DFT results

MS2 predicts that a Si atom occupying a Sc lattice site in a sheet of ScTeCl (biaxial strain ε∥ = +1%, Si doping level 14.3%) (remark: doubtful) has an ionization potential (IP) of 5.03 eV.
r²SCAN predicts that a neutral Ca interstitial in CaI2 (Pnnm, #58) (24-atom supercell) has a largest displacement magnitude among host-lattice atoms of 0.118 Å.
PET-OMat-S (machine-learned potential) predicts that a neutral B vacancy defect (9-fold site) in MoFe2B4 (Immm, #71) (35-atom supercell, referenced to the pure elements) has a formation energy E_f of 1.11 eV.
GGA-PBE predicts that the (11-20) BiCu surface (P63/mmc, #194) (film thickness 6.6 Å) has a specific surface energy of 0.59 J m⁻².
GGA-PBEsol gives Sc2GaN3 (Immm, #71) an average volume per atom of 10.7 Å^3/atom.
GGA-PBE gives the (010) SnSi2Ge3 surface (Imm2, #44) (hydrogen-terminated film, 12.3 Å thick) a centre-to-centre vertical distance between the film's highest and lowest atoms other than hydrogen of 10.41 Å and a closest contact distance among atoms other than hydrogen of 2.414 Å.
RPBE gives the (010) ScGaAlN3 surface (Imm2, #44) (film thickness 6.5 Å) (remark: doubtful: it includes the strain energy of another functional's geometry) a specific surface energy of 0.66 J m⁻².
MACE-MPA-0 (machine-learned potential) predicts that InAlO3 (C2/m) has an average volume per atom of 11.2 Å^3/atom.
rSCAN predicts that PbMgSSe (R3m, #160) has a theoretical band gap of 1.07 eV.
B3LYP predicts that a Ga atom occupying a Pb lattice site in PbSnSTe (R3m, #160) (Ga doping level: 25%) (remark: doubtful: the step to a band edge, which was taken from another method's bands, may not hold here) has a theoretical energy gap between occupied and unoccupied states of 0.000 eV.
HSE03 predicts that a Ge atom occupying an As lattice site in InAs (Ge doping level: 25%) has a theoretical energy gap between occupied and unoccupied states of 0.000 eV.
In experiments on undoped SiO2 (quartz, P3121), the band gap is 9.0 eV (approximate). HSE06@PBE gives N substituting for O (site 3 of 8) in SiO2 (C2) (12.5% N) a theoretical largest energy gap near the Fermi level of 3.662 eV, a theoretical energy gap between occupied and unoccupied states of 2.725 eV, a total spin moment per cell of 1 μ_B and a largest atomic spin magnetic moment of 0.289 μ_B.
LDA (VWN) predicts that the (110) B2 AuMg surface (Pm-3m, #221) (film thickness 13.8 Å) (remark: doubtful: it includes the strain energy of another functional's geometry) has a specific surface energy of 1.06 J m⁻².
r²SCAN predicts that SnSiGe2 (Pm, #6) has a near-Fermi-level density of states (DOS, window half-width ≈ 0.4 eV) of 0.042 states/eV per atom.
r²SCAN gives the (11-20) Cd2HgSeTe2 surface (P3m1, #156) (film thickness 6.8 Å) an avg. NN distance rNN of 2.708 Å, a distance between the top and bottom atomic planes of the slab of 5.056 Å and a minimum nearest-neighbour distance of 2.601 Å.
GGA-PBEsol gives a neutral Na vacancy in Na2MgSn (P63/mmc) (under +1.5% of biaxial strain in the (0001) plane, 32-atom cell) an average nearest-neighbor outward relaxation at the defect site of -0.155 Å and a largest displacement magnitude among host-lattice atoms of 0.532 Å.
GGA-PBE predicts that a (001)-cut slab of TaC (about 9 Å thick, with hafnium in place of the outermost tantalum) has a work function Φ of 3.12 eV.
GGA-PBEsol predicts that W2MoSi6 (I4/mmm, #139) has a C33 of 549.5 GPa, a C44 of 209.5 GPa, a Poisson's ratio (Hill) of 0.165, a vL (polycrystal) of 7.497 km/s, a shear sound speed (polycrystalline) of 4.747 km/s and a θD from the mean sound velocity of 655.4 K.
RPBE predicts that the (11-20) Hg2Mg3S4Se surface (R3m, #160) (film thickness 6.2 Å) has a theoretical band gap of 1.92 eV.
GGA-PBEsol predicts that the (0001) hcp Pd surface (film thickness 6.8 Å) has an avg. NN distance rNN of 2.725 Å, a distance between the top and bottom atomic planes of the slab of 4.532 Å and a minimum nearest-neighbour distance of 2.725 Å.
HSE06@PBE predicts that the (110) surface of GaAlN2 (P4/mmm) (6.2 Å film) has a theoretical band gap of 1.57 eV.
DFT-LDA predicts that a neutral N interstitial in MgGeNSb (P3m1, #156) (36-atom supercell) has a near-Fermi-level density of states (DOS, window half-width ≈ 0.4 eV) of 0.108 states/eV per atom.
MACE-MPA-0 (machine-learned potential) predicts that TiPtSi2 (Pmn21, #31) (remark: without LO-TO splitting) has a highest optical phonon frequency at Γ of 311 cm^-1.
GGA-PBEsol predicts that Na3AuO (Pm-3m, #221) (remark: doubtful) has an ε(0) of 12.2.
WC predicts that the (010) NbVAs4 surface (Cm, #8) (film thickness 10.1 Å) (remark: doubtful: it includes the strain energy of another functional's geometry) has a specific surface energy of 1.72 J m⁻².
GGA-PBE predicts that the (11-20) LiCrSSe surface (R3m, #160) (film thickness 5.4 Å) has a largest atomic spin magnetic moment of 2.918 μ_B.
GGA-PBE predicts that neutral Al on the As site (next to 5 Al and 1 Ga) in GaAl3As4 (P2/m, #10) (32-atom supercell, referenced to the pure elements) has a formation energy E_f of 1.18 eV.
GGA-PBEsol predicts that Mg4SnSi3N8 (P3m1, #156) (remark: doubtful) has an ε(0) of 10.6.
GGA-PBE predicts that FeMoSi2 (P21, #4) has a net spin moment of 0.17 μB per atom.
GGA-PBEsol predicts that the (110) surface of MnCoSb4 (P2/m) (11.4 Å film) has a work function Φ of 4.53 eV.
r²SCAN gives a Sb atom occupying a Sn lattice site in Cu3Sn (P63/mmc, #194) (1 out of 6) a cell parameter a of 5.537 Å, a c of 4.264 Å, an average distance from the dopant site to its 12 nearest neighbors of 2.764 Å and a change in cell volume per atom of 0.512 %.
GLLB-SC gives the (010) PbSnS2 surface (Amm2, #38) (film thickness 10.3 Å) (remark: doubtful) a theoretical min. direct gap of 2.017 eV.